DFT results

CBrN (Pmmn), +1.6% biaxial strain in the (010) plane, other dimensions held by rVV10 -> calculated band gap Eg 4.4 eV
SnCu2Se2Te (Cmc21), at 0.5 GPa by DFT-HSE06 -> calculated band gap Eg 0.5 eV
PdNi3B2 (Fmm2) by BEEF-vdW -> calculated band gap Eg 0.0 eV
Ga2AgCuW4 (Pm), +1.5% biaxial strain in the (001) plane by HSEsol -> calculated band gap Eg 0.0 eV
Bi2InAu2Ag (P-4m2), on the lattice of AgAu2InSb2 by DFT (LDA) -> calculated band gap Eg 0.0 eV
SiH4 (I-43m), -2.4% biaxial strain in the (111) plane, other dimensions held by r2SCAN+D3(BJ) -> calculated band gap Eg 7.2 eV
Al2CrZr3C2 (P3m1) by HSEsol -> calculated band gap Eg 0.0 eV
MgRh2S4 (Fd-3m) by DFT-PBEsol -> calculated band gap Eg 0.9 eV